In4As3S in No. 121
functional: isotropic Eliashberg theory in r²SCAN
superconducting temperature by isotropic Eliashberg theory: 0.2 K

ZrHfO in No. 14
functional: isotropic Eliashberg theory in r²SCAN
superconducting temperature by isotropic Eliashberg theory: 0.0 K

Cu2TeBr in P4mm
functional: isotropic Eliashberg theory in r²SCAN
superconducting temperature by isotropic Eliashberg theory: 0.3 K

ZrHf2N in No. 20, spin-orbit: if heavy
functional: Eliashberg theory (on r²SCAN's linear response, with PBEsol's spin-orbit correction)
superconducting temperature by isotropic Eliashberg theory: 0.0 K
superconducting temperature by anisotropic Eliashberg theory in r2SCAN, with any correction for spin-orbit coupling: 0.0 K
electron-phonon coupling λ: 0.23
logarithmic mean energy of the phonons that couple in r2SCAN, with any correction for spin-orbit coupling: 15.4 meV
Sommerfeld coefficient γ in r2SCAN, with any correction for spin-orbit coupling: 3.20 mJ/(mol K²)
product of λ and the phonons' mean square energy in r2SCAN, with any correction for spin-orbit coupling: 140 meV²

ZrCaAs2 in No. 166
functional: isotropic Eliashberg theory in PBEsol
superconducting temperature by isotropic Eliashberg theory: 0.0 K

ZnPdZr6 in No. 139
functional: isotropic Eliashberg theory in PBEsol
superconducting temperature by isotropic Eliashberg theory: 0.6 K

Zr4N3 in No. 12
functional: isotropic Eliashberg theory in r²SCAN
superconducting temperature by isotropic Eliashberg theory: 1.2 K

NiLa2N in No. 63
functional: isotropic Eliashberg theory in r²SCAN
superconducting temperature by isotropic Eliashberg theory: 1.5 K

InNi2Sc2 in No. 127
functional: isotropic Eliashberg theory in r²SCAN
superconducting temperature by isotropic Eliashberg theory: 0.0 K

CoZrSc2 in No. 62
functional: isotropic Eliashberg theory in r²SCAN
superconducting temperature by isotropic Eliashberg theory: 4.6 K

In2Se in P-3m1
functional: isotropic Eliashberg theory in r²SCAN
superconducting temperature by isotropic Eliashberg theory: 2.4 K

TaZr2C3 in No. 139
functional: isotropic Eliashberg theory in r²SCAN
superconducting temperature by isotropic Eliashberg theory: 2.3 K